DFT results

| Compound | Space group | System | Functional | Remark | Result |
|---|---|---|---|---|---|
| Si(100)-(2×1), with one Cl on each dimer atom | - | etch step Cl(g) → Cl (on its neighbour Si), with the surface's C-Si (the named bond) parted (the first reaction of Cl• near the C-Si dimer bond of (*Si)2(*SiCl)CCl; C in place of the reacting Si atom), 1.18 nm² cell | rev-vdW-DF2//r2SCAN+rVV10 | r2SCAN+rVV10 missed its lab check on barriers; another bond may react more easily; its electronic state is in doubt; semilocal DFT tends to lower or remove radicals' barriers; the etchant has already bound at the start; the saddle covers only part of the step; the saddle may be that of another motion | reverse barrier 1.81 eV |
| hydroxylated m-ZrO$_2$($\bar{1}$11) termination (per nm²: 2.3 terminal OH, 2.3 μ-OH, 2.3 H$_2$O) | - | surface O atom (bonded to Zr, and to Si of the adsorbate; accepting an H bond from O; 0.3 Å below the adsorbate-free surface's top heavy atom) beside the adsorbed product of the step O-H* + SiH3(NiPr2) → O-SiH3* + HNiPr2, at a coverage of 0.75/nm² | PBEsol ΔSCF on r2SCAN+rVV10 geometries | its lab check passed, but had no case like this; the product may have lower forms | core-level O 1s binding energy (from the vacuum level of the adsorbate-free surface, calibrated to one measured line) 535.60 eV; core-level O 1s binding-energy shift (relative to the substrate's own line) 0.94 eV |
| hydroxylated monoclinic HfO2(-111), with 2.3 terminal OH and 2.3 bridging OH per nm² | - | surface Hf atom (bonded to 6 O and H; 1.7 Å below the adsorbate-free surface's top heavy atom) beside intact adsorbed Hf(NEt2)4, coverage 0.57 per nm² | PBEsol ΔSCF on r2SCAN+rVV10 geometries | its lab check passed, but had no case like this; its calibration, in a metal, may not carry over; at best metastable, as a reacted form is lower; less sure, as electrons probably drifted into a level that the hole pulls down; less sure for a transition metal in a compound | core-level Hf 4f7/2 binding energy (from the vacuum level of the adsorbate-free surface, calibrated to one measured line) 20.99 eV |
| a 2-atom Zn cluster on bare rutile TiO2(110) | - | lowest form found, unreacted with the surface | HSE06+D3(BJ)//r2SCAN+rVV10 | the same calculation in r2SCAN+rVV10 missed its lab check; depends on the slab's thickness | binding energy per atom against isolated adatoms (positive if bound) 0.22 eV; energy to detach one atom as an isolated adatom 0.44 eV; binding energy per atom against free atoms (positive if bound) 0.54 eV |
| Rh(100) surface reaction *Rh(acac)3 → *Rh(acac)2 + *acac | - | acac: acetylacetonate | optB88-vdW//rev-vdW-DF2 | the same calculation in rev-vdW-DF2 missed its lab check; DFT didn't follow the whole path | activation barrier from the adsorbed reactant 0.66 eV; energy of the transition state relative to the gas-phase reactant -2.26 eV |
| BH$_2$ on the Ir(111) surface at a hexafluoroacetylacetonate precoverage of 1.9 nm⁻² | - | 1.61 nm² cell, hfac: hexafluoroacetylacetonate | optB88-vdW//rev-vdW-DF2 | the same calculation in rev-vdW-DF2 missed its lab check on clean surfaces | formation energy (against BH3(g) and H2(g)) -1.96 eV |
| bare Ru(0001) | - | surface Ru atom (bonded to 9 Ru, and to Hf of the adsorbate; 0.1 Å below the adsorbate-free surface's top heavy atom) beside intact adsorbed Hf(OEt)4, coverage 0.63 per nm² | r2SCAN on r2SCAN+rVV10 geometries | - | Bader charge of Ru (ground state) -0.38 e; Bader charge of Ru (with the core hole, counting its charge) -0.64 e |
| amorphous In-Ga-Zn oxide (In:Ga:Zn = 1:3:6) | - | O atom (bonded to 2 In and 2 Zn; 3.35 Å from the defect) at interstitial H (charge -1; as a hydroxyl; nearest metals Zn at 2.3 Å, Zn at 2.3 Å, Zn at 2.6 Å, Zn at 2.7 Å and In at 2.8 Å) | r2SCAN | not checked against measurements; a learned potential made the glass; metals trap two of the electrons, and in HSE06 such forms are almost never as stable as charge +1; without the cell's charged background, about 0.2 eV higher per unit of positive charge; with the core hole its sign may differ | initial-state O 1s binding-energy shift (relative to its element's mean in the defect-free film) -0.21 eV; initial-state O 1s binding-energy shift (relative to the same atom without the defect) -0.13 eV |
| In-Zn-O in the amorphous phase (In:Zn at. ratio 1:2) | - | Zn atom (bonded to 5 O; 3.92 Å from the defect) at interstitial H (charge -1; as H on metal; nearest metals Zn at 1.6 Å, In at 1.9 Å, Zn at 2.1 Å, Zn at 2.6 Å and Zn at 3.2 Å) | r2SCAN | not checked against measurements; a learned potential made the glass; usually not the lowest form at this charge; without the cell's charged background, about 0.2 eV higher per unit of positive charge; with the core hole its sign may differ | initial-state Zn 1s binding-energy shift (relative to its element's mean in the defect-free film) -0.15 eV; initial-state Zn 1s binding-energy shift (relative to the same atom without the defect) 0.03 eV |
| diamond-cubic Ge | Fd$\bar{3}$m | interstitial lithium next to a substitutional gallium impurity, most stable geometry for each charge state | HSE06 | - | change in formation energy at a hydrostatic volume change of -1.5% (charge 0) 52 meV; change in formation energy at a hydrostatic volume change of +1.5% (charge 0) -50 meV; change in formation energy at -2% biaxial strain in the (001) plane in the most favourable orientation (charge 0) 92 meV; change in formation energy at +2% biaxial strain in the (001) plane in the most favourable orientation (charge 0) -86 meV; change in formation energy at -1% strain under uniaxial stress along [110] in the most favourable orientation (charge 0) 20 meV; change in formation energy at +1% strain under uniaxial stress along [110] in the most favourable orientation (charge 0) -24 meV |
| cubic Cu | Fm$\bar{3}$m | pair of substitutional vanadium (replacing copper) and interstitial nitrogen atoms, 108-site cell, d$_{pair}$ = 1.76 Å, 4 host neighbors in common, CN(N–Cu) = 5 | r2SCAN | - | change in the relaxation volume on pairing -1.1 Å³; largest displacement of a host atom 0.16 Å; Bader charge of V 1.20 e; shortest V-Cu distance 2.53 Å; displacement of V off the lattice site 0.08 Å; Bader charge of N -1.27 e |
| cubic Ni3 Si1 | Pm$\bar{3}$m | rhodium diffusing by the vacancy mechanism, replacing nickel, with a nickel-site vacancy as its partner | PBEsol on r2SCAN geometries | not checked against measurements; an upper bound; activation energies built on it missed their lab check | migration barrier (in all three dimensions) 1.20 eV; top of the highest hop in which the guest moves (above the lowest guest-vacancy pair) 1.09 eV |